First-principles data

silver hydride in #186
functional: PBEsol
calculated electronic band gap: 0.73 eV

Mg2SnTe3 in #164
functional: PBEsol
calculated electronic band gap: 0.00 eV

BiInTeSe in R3m
functional: sX-LDA
calculated electronic band gap: 0.00 eV

Ga5AlB2N8 in #156, external pressure of 3 GPa
functional: r²SCANh
calculated electronic band gap: 3.81 eV